The (11-20) surface of CoNiCu2 in R3m, #160 (slab thickness = 7.4 Å) was studied in r²SCAN, where its D(E) averaged from about 0.2 eV below to about 0.2 eV above E_F equals 0.572 states/eV per atom, its spin polarization around the Fermi energy equals -42.59 % and its maximum local spin moment equals 2.122 μ_B.
The (001) surface of CaMgIn in Pnma, #62 (slab thickness = 8.7 Å) was studied in DFT-LDA, where its D(E) averaged from about 0.2 eV below to about 0.2 eV above E_F equals 0.918 states/eV per atom.
Within HSE06+D3(BJ), a two-dimensional crystal of SbSe2 in R-3m, #166 (2L) is found to have a D(E) averaged from about 0.2 eV below to about 0.2 eV above E_F of 0.583 states/eV per atom.
Ni5Ga2Si in I4/mmm was studied in r²SCAN, where its D(E) averaged from about 0.2 eV below to about 0.2 eV above E_F equals 0.460 states/eV per atom.
WRh3 in Pmmn was studied in HSE, where its D(E) averaged from about 0.2 eV below to about 0.2 eV above E_F equals 0.623 states/eV per atom.
Within r²SCAN+SOC, the (110) surface of HfZr2Zn3 in P4/mmm, #123 (slab thickness = 9.3 Å) is found to have a D(E) averaged from about 0.2 eV below to about 0.2 eV above E_F of 0.775 states/eV per atom.
The (110) surface of SmTl in Pm-3m, #221 (slab thickness = 11.0 Å) was studied in GGA-PBEsol, where its D(E) averaged from about 0.2 eV below to about 0.2 eV above E_F equals 5.439 states/eV per atom, its spin polarization around the Fermi energy equals 87.17 % and its maximum local spin moment equals 5.832 μ_B.
The (11-20) surface of Co3PtPd in R3m, #160 (slab thickness = 7.9 Å) was studied in r²SCAN, where its D(E) averaged from about 0.2 eV below to about 0.2 eV above E_F equals 0.792 states/eV per atom, its spin polarization around the Fermi energy equals -64.81 % and its maximum local spin moment equals 2.198 μ_B.